First-principles data

We ran r²SCAN on a Ga atom (bonded to 4 O; 3.98 Å from the defect) at interstitial H (charge +1; as a hydroxyl; nearest metals Zn at 2.4 Å, Zn at 2.6 Å, Zn at 2.9 Å, In at 2.9 Å and In at 3.4 Å) in amorphous In-Ga-Zn-O (In:Ga:Zn = 1:1:2) (remark: such values missed their lab check; a learned potential made the glass) and found that its NQCC C_Q for Ga-71 is -9.7 MHz and its quadrupolar asymmetry is 0.74. We ran rev-vdW-DF2//r2SCAN+rVV10 on the reaction Ru(cymene)(chd) → C16H21Ru* + H* (by C-H scission; Ru(cymene)(chd) = (1,3-cyclohexadiene)(p-cymene)ruthenium) at a full inhibitor layer of bis(dimethylamino)dimethylsilane (bound by SiMe2(NMe2)2 → SiC6H17N2* + ½ H2; 1.9 per nm²), less one molecule per cell, on Ru (0001), bare (1.57 nm² supercell) (remark: not checked against measurements; the top may be a constrained point on the way into the layer) and found that its apparent barrier (transition state vs. separated reactants) is -0.01 eV and its increase in TS energy caused by the inhibitor, relative to the uninhibited surface, each at its best site is 1.82 eV. When (cyclopentadienyl)tris(dimethylamido)hafnium adsorbed on a full inhibitor layer of 1,3-dimethylimidazol-2-ylidene (bound by IMe → C5H7N2* + ½ H2; 3.4 per nm²) on bare W(110) (1.48 nm² cell, gas at 10 Pa) is calculated with transition-state theory on r2SCAN+rVV10 (remark: not checked against measurements; with estimated vibrations), the common logarithm of the fraction of sites occupied by the intact molecule at equilibrium at 250 °C, disregarding reactions is -8.1. When one HCl molecule in amorphous SiO<sub>2</sub> (OH/Si = 1/6, modeled as Si<sub>36</sub>O<sub>75</sub>H<sub>6</sub>) (at the bottleneck of one simulation cell, within a ring of 10 Si and 10 O, centered 2.24 Å from the nearest atom of the unperturbed glass, shortest contact H···O 2.12 Å) is calculated with PBE0-D3(BJ) on r2SCAN+rVV10 geometries (remark: not checked against measurements; the glass is a bond-switching model), the permeation energy barrier ΔE<sub>perm</sub> (top of the easiest pathway through the glass, with the free gas as zero) is 0.49 eV and the overall diffusion barrier along the optimal minimum-energy path (MEP) through the glass, referenced to the lowest-energy site is 0.95 eV. When an F atom (bonded to Ti; one of 4 alike) of gaseous titanium tetrafluoride (TiF4) (free molecule) is calculated with r2SCAN ΔSCF on r2SCAN+rVV10 geometries, the F 1s photoelectron peak position on a vacuum-referenced binding-energy scale calibrated with one experimental line is 692.82 eV, the F 1s BE shift (reference: F attached to H in HF vapor) is -1.49 eV, the initial-state contribution to the F 1s core-level shift relative to F bonded to H in gas-phase HF is 0.81 eV and the final-state relaxation contribution to the F 1s chemical shift from fluorine bonded to hydrogen in the free HF molecule is -2.30 eV. When an H atom (neighbours Ga at 1.57 Å (which has 3 O), Ga at 2.02 Å (4 O); nearest O at 2.21 and 2.50 Å) at an O vacancy holding one H (charge -1; as H on metal; the missing O was bonded to 3 Ga; nearest metals Ga at 1.8 Å, Ga at 1.9 Å, Ga at 2.3 Å, Zn at 3.1 Å and Zn at 3.2 Å) in amorphous oxide of Ga and Zn in the atomic ratio 1:1 is calculated with r²SCAN (remark: such values missed their lab check, which had only other elements; a learned potential made the glass; metals trap two of the electrons, and in HSE06 such forms are almost never as stable as charge +1), the C_Q(²H) is 0.090 MHz and the quadrupolar asymmetry is 0.12. We ran r2SCAN+rVV10 on the etch step *Hf + *OH + HF(g) + HF(g) → *Hf-F + HF(g) + H2O(g) (HF turning OH into H2O, with a second HF as the proton's relay) on hydroxylated monoclinic HfO2(-111), with 2.3 terminal OH, 2.3 bridging OH and 2.3 H2O per nm² (1.31 nm² cell) (remark: the saddle covers only a later part of the step) and found that its Bader charge of the reacting O at the TS is -1.23 e. When dissociative ionization of gas-phase MoClBr<sub>3</sub> by electron impact to give MoClBr<sub>2</sub>⁺ + Br + 2e⁻ is calculated with r2SCAN-D4//ωB97X-D3(BJ) (remark: not checked against measurements), the thermochemical threshold E<sub>th</sub>(0 K) is 11.65 eV. We ran HSE on a regular Si-O bond near the interface of SiO2 on the polar faces of GaN (1.3 Å into the amorphous SiO2 from interface 1, the Ga face, (0001), of GaN against SiO2, total charge 0, reaction: Si-O + H2O → Si-OH + H-O) (remark: one path at one site in one model; an end point may not be fully relaxed; more than one step, with one saddle converged; not checked against measurements) and found that its TS energy referenced to the separated reactants, neutral site and gas-phase H<sub>2</sub>O is 0.91 eV. We ran scalar-relativistic ωB97M-V on the P + Bi system (two neutral atoms in free space) (lowest-energy state found, classical scattering from the repulsive branch, as a function of c.m. collision energy) (remark: not checked against measurements) and found that its diffusion cross section at 100 eV is 4.51 Å², its diffusion cross section at 300 eV is 2.75 Å², its diffusion cross section at 1000 eV is 1.46 Å² and its diffusion cross section at 3000 eV is 0.735 Å². We ran ωB97M-V//ωB97X-D3(BJ) on the gas-phase dissociation SnF4(PMe3)⁻ → SnF4⁻ + PMe3 (remark: not checked against measurements) and found that its 0 K dissociation energy is 0.23 eV. When the Σ5 (110)/(7-10)[001] asymmetric tilt grain boundary in bcc Nb is calculated with r²SCAN (remark: not checked against measurements; the work of separation may be too high; may not be converged; may depend on the cell's size), the work of separation is 3.42 J/m². We ran r2SCAN + Landauer transport on B substituting for Si at the (112)[1-10] symmetric tilt grain boundary in C11b MoSi2 (1.22 solute atoms per nm²) (remark: this method missed its lab check on pure metals' clean boundaries; may not be converged; sensitive to the cell, as the crystal has few channels) and found that its segregation-induced change in GB specific resistance is 5 fΩ m², its Sharvin-corrected specific resistance is 19.8 fΩ m², its mean electron reflectance is 72.0 % and its Landauer G/A is 0.03631 ×10¹⁵ S/m². We ran ωB97M-V//ωB97X-D3(BJ) on gaseous NiBr2 (name: nickel dibromide) (remark: not checked against measurements; a ground state's spin is unsure; spin-contaminated) and found that its IE_ad (rearranged cation structure) is 10.57 eV. When Ge in place of one N atom in the top plane of the N-terminated ε-TaN(10-11) surface (Ge relaxes off the site) is calculated with rev-vdW-DF2 (remark: metastable, as the impurity lies lower away from the site), the z(Ge) − z(top atoms of clean surface) is 1.06 angstrom, the shift of Ge from its lattice site is 1.08 angstrom, the Ge–Ta NN distance is 2.54 angstrom, the Bader charge on Ge is -0.66 e and the maximum displacement of the host atoms is 0.12 angstrom. When the gas-phase reaction AlH2(EtCp) → AlH2(cyclo[C(CH2)CHCHCHCH]) + CH3 is calculated with a collision-limit estimate on ωB97M-V//PBE0-D3(BJ) with Lindemann falloff (remark: not checked against measurements), the log10 of an upper bound on the rate constant in s⁻¹ at 300 °C, in 100 Pa of N<sub>2</sub> is -11.0.